{"compound": "TiLi₂", "space_group": "P6/mmm", "method": "DFT (PBEsol)", "resistivity times mean free path, ρλ (mean over directions) [10⁻¹⁶ Ω m²]": 9.652, "resistivity times mean free path, ρλ (in the basal plane) [10⁻¹⁶ Ω m²]": 14.67, "resistivity times mean free path, ρλ (along c) [10⁻¹⁶ Ω m²]": 5.732, "Poisson's ratio (Hill average)": 0.284, "longitudinal speed of sound in a polycrystal [km/s]": 5.483, "transverse speed of sound in a polycrystal [km/s]": 3.009}